First-principles data

| formula | system | method | E_vac − E_F [eV] |
|---|---|---|---|
| LaZn2GaAl | (100) thin film, ~10 Å slab cut parallel to {100} of the tetragonal parent structure, with In occupying the outermost Al sites | r²SCAN | 4.00 |